When YZrZn4 [F-43m] is calculated with r2SCAN, the site moments (Y) is 0.32 μB and the site moments (Zr) is 0.75 μB. When Rb$_{3}$LiNp$_{2}$S$_{6}$ [No. 12] is calculated with r2SCAN+rVV10, the sizes of spin moments (with spin-orbit coupling, Np) is 2.78 μB. We ran r2SCAN with spin–orbit coupling on Na$_{4}$SnS$_{4}$ (sodium tetrathiostannate) [No. 114] and found that its r2SCAN gap with the coupling is 2.64 eV. In the lab, Na4SnS4 (tetragonal, second modification) shows a band gap of 3.25 eV. When SrCu$_{3}$Zr$_{4}$O$_{12}$ [No. 204] is calculated with r2SCAN, the volume is 11.9 Å³ per atom. We ran r2SCAN+rVV10 on In2Nb3S6 [R32] and found that its electrons per atom (filled shells, In 5s) is 1.6, its band centre from the Fermi level (filled shells, In 5s) is -3.66 eV, its electrons per atom (filled shells, In 5p) is 1.2, its electrons per atom (filled shells, Nb 4d) is 4.1, its electrons per atom (filled shells, S 3p) is 4.4 and its band centre from the Fermi level (filled shells, S 3p) is -3.72 eV. When Sc$_{2}$FeSnSi [No. 12] is calculated with r2SCAN, the elastic constant (C11) is 176 GPa, the elastic constant (C12) is 58.7 GPa, the elastic constant (C13) is 47.0 GPa, the elastic constant (C22) is 158 GPa, the elastic constant (C23) is 64.2 GPa and the elastic constant (C33) is 163 GPa. When Ti$_{3}$PdN [No. 74] is calculated with r2SCAN, the elastic constant (C11) is 320 GPa, the elastic constant (C12) is 107 GPa, the elastic constant (C13) is 155 GPa, the elastic constant (C22) is 343 GPa, the elastic constant (C23) is 123 GPa and the elastic constant (C33) is 335 GPa. When HfMnRh$_{6}$ [No. 123] is calculated with r2SCAN, the energy of formation is -0.48 eV per atom. We ran r2SCAN on Ca2ZnWO6 [C2/m] and found that its electrons per atom (filled shells, Zn 3d) is 9.9, its band centre from the valence band top (filled shells, Zn 3d) is -4.12 eV, its electrons per atom (filled shells, W 5d) is 3.1, its band centre from the valence band top (filled shells, W 5d) is -4.54 eV, its electrons per atom (filled shells, O 2p) is 5.1 and its band centre from the valence band top (filled shells, O 2p) is -2.47 eV. When InNbO$_{4}$ (indium niobate) [No. 63] is calculated with r2SCAN, the shear modulus is 36.4 GPa, the Young's modulus is 94.0 GPa, the Poisson ratio is 0.29, the density is 5.09 g/cm³, the hydrostatic bulk modulus is 69.3 GPa and the universal anisotropy index is 0.77. Experimentally, InNbO4 (wolframite, P2/c) has a bulk modulus of 179 GPa. When Er$_{2}$Ru$_{3}$Si$_{5}$ [No. 72] is calculated with r2SCAN, the volume is 16.0 Å³ per atom. When SbP2O7 [Pna21] is calculated with r2SCAN, the electrons per atom (filled shells, O 2p) is 5.0 and the band centre from the valence band top (filled shells, O 2p) is -3.89 eV. We ran r2SCAN on LaPd$_{5}$Si$_{2}$ [No. 71] (remark: metallic, and in good metals electrons carry most of the heat) and found that its bulk over shear modulus is 2.69, its longitudinal sound speed is 4.90 km/s, its transverse sound speed is 2.45 km/s, its mean sound speed is 2.74 km/s, its Debye temperature is 318 K and its minimum lattice thermal conductivity is 0.82 W/(m K). We ran r2SCAN on Rh$_{6}$CuZn [No. 12] and found that its unscreened plasma energy of free electrons is 4.40 eV, its least unscreened plasma energy over polarisations is 3.35 eV, its lowest plasmon is 23.65 eV, its plasmonic quality −ε1/ε2 at 633 nm is 0.61, its sunlight absorbed by an opaque piece is 25 % and its daylight through a 10 nm film is 10 %. When WMn$_{2}$P$_{12}$ [No. 15] is calculated with r2SCAN, the net moment is 0.00 μB per atom. We ran r2SCAN on Cd(OH)F [P212121] and found that its volume is 11.5 Å³ per atom.